DFT results

Within transition-state theory on HSE06-D3(BJ)//r²SCAN+rVV10, the etch step (*O)2SiCl2 + HCl(g) + H2O(g) → (*O)SiCl3 + *OH + H2O(g) (HCl breaking the Si-O back bond, with H2O as the proton's relay; once the site has reacted with 1 HCl) on OH-functionalized amorphous SiO₂ at 4.1 OH/nm² (at the Si atom initially bonded to two O (1.60, 1.61 Å) and two Cl (2.02, 2.04 Å), 1.61 Å bond cleaved, 1.45 nm² surface cell) (remark: r2SCAN+rVV10 missed its lab check on barriers; one patch of a glass that a learned potential made; one site of one small amorphous model; the products lie above the transition state; the surface is metastable, as it has a lower form) is found to have a log10 of the forward rate constant (s⁻¹) at 25 °C, starting from the adsorbed reactant of -6.6, a log10 of the forward rate constant (s⁻¹) at 250 °C, starting from the adsorbed reactant of 1.3 and a log10 of the forward rate constant (s⁻¹) at 600 °C, starting from the adsorbed reactant of 5.4.

Within transition-state theory on HSE06-D3(BJ)//r²SCAN+rVV10, the reaction Ge2H6(g) → Ge2H5* + H* (dissociative adsorption) at the two atoms of one dimer (bare Si and bare Si) on clean Si(001)-2×1 (2.36 nm² cell) (remark: r2SCAN+rVV10 missed its lab check on barriers) is found to have a base-10 logarithm of the rate constant (s⁻¹) at 1000 °C, with the adsorbed state as the initial state of 10.7.

Within transition-state theory on rev-vdW-DF2//r²SCAN+rVV10, the reaction H2O(g) → OH* + H* (dissociative adsorption) at the two atoms of one dimer (bare Ge and bare Ge) on otherwise H-passivated Si(001)-2×1 surface (A = 2.36 nm² per surface cell) (remark: r2SCAN+rVV10 missed its lab check on barriers) is found to have a base-10 logarithm of the rate constant (s⁻¹) at 800 °C, with the adsorbed state as the initial state of 9.3 and a base-10 logarithm of the rate constant (s⁻¹) at 1000 °C, with the adsorbed state as the initial state of 9.7.